Calculated properties

Calculations on the reaction Ru(EtCp)2 → C14H17Ru* + H* (by C-H scission, on the surface's metal atoms; Ru(EtCp)2 = bis(ethylcyclopentadienyl)ruthenium) at a full inhibitor layer of hexamethyldisilazane (bound by SiMe3(NHSiMe3) → Si2C6H18N* + ½ H2; 1.7 per nm²) on bare (100) face of TiN (1.78 nm² supercell) with r2SCAN+rVV10 (remark: not checked against measurements; its electronic state is in doubt) yield a transition-state energy relative to the separated reactants of 1.35 eV, an activation barrier relative to the adsorbed state of 2.40 eV, a shift of the transition-state energy by the inhibitor, inhibited less uninhibited surface, each at its best site of 1.02 eV and a reaction energy from the separated reactants to the adsorbed products of 0.58 eV.